Computed values

* Cs₂LiGa₃F₁₂ [R3̄m]: HSE calculated least direct gap 8.18 eV, calculated band gap with spin-orbit coupling 8.04 eV
* RbGaHfBr6 [P-31c]: HSE calculated least direct gap 3.56 eV, calculated band gap with spin-orbit coupling 3.41 eV, calculated least direct gap with spin-orbit coupling 3.46 eV